1. Y3Ag2Al in P-3m1: PBEsol elastic stiffness coefficient c33 129.0 GPa, elastic stiffness coefficient c44 27.96 GPa, Poisson's ratio (Hill) 0.331, longitudinal wave velocity of the polycrystalline aggregate 4.239 km/s, vt (polycrystal) 2.130 km/s, Debye temperature ΘD from the average sound velocity 249.9 K
2. Sc2ZrN3 in P-3m1: PBEsol elastic stiffness coefficient c33 449.8 GPa, elastic stiffness coefficient c44 177.1 GPa, Poisson's ratio (Hill) 0.198, longitudinal wave velocity of the polycrystalline aggregate 9.220 km/s, vt (polycrystal) 5.656 km/s, Debye temperature ΘD from the average sound velocity 827.2 K
3. Nb5WMn4 in P4/mmm: PBEsol elastic stiffness coefficient c33 422.9 GPa, elastic stiffness coefficient c44 56.45 GPa, Poisson's ratio (Hill) 0.346, longitudinal wave velocity of the polycrystalline aggregate 5.892 km/s, vt (polycrystal) 2.858 km/s, Debye temperature ΘD from the average sound velocity 392.4 K
4. Hf3GeCN in P-3m1: HSE06 elastic stiffness coefficient c33 319.2 GPa, elastic stiffness coefficient c44 136.5 GPa, Poisson's ratio (Hill) 0.242
5. MgYCu in P-62m: PBEsol elastic stiffness coefficient c33 78.23 GPa, elastic stiffness coefficient c44 38.29 GPa, Poisson's ratio (Hill) 0.340, longitudinal wave velocity of the polycrystalline aggregate 4.504 km/s, vt (polycrystal) 2.217 km/s, Debye temperature ΘD from the average sound velocity 270.2 K
6. Ca2RhAgN in P4/mmm: r2SCAN elastic stiffness coefficient c33 318.7 GPa, elastic stiffness coefficient c44 31.48 GPa, Poisson's ratio (Hill) 0.276, longitudinal wave velocity of the polycrystalline aggregate 5.119 km/s, vt (polycrystal) 2.847 km/s, Debye temperature ΘD from the average sound velocity 352.9 K
7. GaGeSb in R-3m: PBEsol elastic stiffness coefficient c33 116.0 GPa, elastic stiffness coefficient c44 26.77 GPa, Poisson's ratio (Hill) 0.267, HV (empirical estimate) 4.543 GPa, longitudinal wave velocity of the polycrystalline aggregate 4.158 km/s, vt (polycrystal) 2.343 km/s
8. Y5Pd4Ga in P4/mmm: PBEsol elastic stiffness coefficient c33 122.9 GPa, elastic stiffness coefficient c44 35.11 GPa, Poisson's ratio (Hill) 0.334, longitudinal wave velocity of the polycrystalline aggregate 4.328 km/s, vt (polycrystal) 2.161 km/s, Debye temperature ΘD from the average sound velocity 261.6 K